DFT results

Formula	Symmetry	Case	Functional	Remark	Result
O1 Pd1 Ti2 Zr1	I4/mcm	Cl dopant on an O site, 1/6 substitution	DFT (r2SCAN)	-	lattice constant a 5.691 Å; lattice constant c 9.355 Å; mean distance from the doped site to its 6 nearest neighbours 2.323 Å; change in volume per atom 3.297 %
Cd2 S1 Se1	Pmm2	Hg dopant on a Cd site (site 5 of 6), 1/16 substitution	DFT (r2SCAN)	-	lattice constant a 4.251 Å; lattice constant b 8.505 Å; lattice constant c 12.00 Å; mean distance from the doped site to its 4 nearest neighbours 2.638 Å; change in volume per atom 0.175 %
langasite Ba3Fe3Si2NbO14	-	Ga dopant on a Si site, 1/4 substitution	DFT (r2SCAN)	not the ground state	lattice constant a 8.576 Å; lattice constant c 5.255 Å; mean distance from the doped site to its 4 nearest neighbours 1.840 Å; change in volume per atom 0.252 %
Ca4Al6O13	I-43m	Y substituting for Ca, 1 in 8	DFT (r2SCAN)	-	lattice constant a 8.806 Å; mean distance from the doped site to its 4 nearest neighbours 2.199 Å; change in volume per atom 0.388 %
Ni2 Si2 Zr1	I4/mmm	Ag dopant on a Zr site, 1/5 substitution	DFT (r2SCAN)	-	lattice constant a 3.764 Å; lattice constant c 9.618 Å; mean distance from the doped site to its 16 nearest neighbours 2.982 Å; change in volume per atom 0.481 %
Al1 Li1 O6 Pb2	R3	-	DFT (r2SCAN)	-	lattice constant a 5.293 Å; lattice constant c 14.17 Å
C3 O1 Zr4	Cmmm	-	DFT (r2SCAN)	-	lattice constant a 6.643 Å; lattice constant b 9.349 Å; lattice constant c 3.306 Å
C4 Hf2 Ta1 V1	R-3m	-	DFT (r2SCAN)	-	lattice constant a 3.171 Å; lattice constant c 30.88 Å; density 11.80 g/cm³; mean distance to the nearest neighbour 2.209 Å; shortest distance between two atoms 2.160 Å
Cs2ThH2S4	P-1	-	DFT (r2SCAN)	-	lattice constant a 4.148 Å; lattice constant b 7.663 Å; lattice constant c 9.214 Å
La2S3	C2/m	-	hybrid DFT (HSE06)	-	lattice constant a 7.375 Å; lattice constant b 12.71 Å; lattice constant c 7.156 Å; β of the conventional cell 109.5 °
Co1 Cu2 Sc3	P4/mmm	-	DFT (PBEsol)	-	lattice constant a 3.135 Å; lattice constant c 9.689 Å
In1 N6 Sc3 Y2	Pmmm	Ge dopant on an In site, 1/4 substitution	DFT (r2SCAN)	-	lattice constant a 3.299 Å; lattice constant b 4.639 Å; lattice constant c 9.980 Å; mean distance from the doped site to its 6 nearest neighbours 2.299 Å; change in volume per atom -0.035 %
ScIrO4	P21/c	Co substituting for Ir, 1 in 8	DFT (r2SCAN)	-	lattice constant a 7.350 Å; lattice constant b 5.101 Å; lattice constant c 7.150 Å; mean distance from the doped site to its 6 nearest neighbours 1.899 Å; change in volume per atom -0.994 %
D019 MoCo3	-	Bi dopant on a Co site, 1/18 substitution	DFT (r2SCAN)	doubtful	lattice constant a 5.149 Å; lattice constant c 4.192 Å; mean distance from the doped site to its 12 nearest neighbours 2.682 Å; change in volume per atom 5.701 %
Cr3 Ir1	Pm-3n	In dopant on an Ir site, 1/8 substitution	DFT (r2SCAN)	-	lattice constant a 4.630 Å; mean distance from the doped site to its 12 nearest neighbours 2.678 Å; change in volume per atom 1.627 %
P2 S1 Sc6 Te3	P-1	As dopant on a P site, 1/6 substitution	DFT (r2SCAN)	-	lattice constant a 3.902 Å; lattice constant b 8.011 Å; lattice constant c 8.911 Å; mean distance from the doped site to its 6 nearest neighbours 2.690 Å; change in volume per atom 0.535 %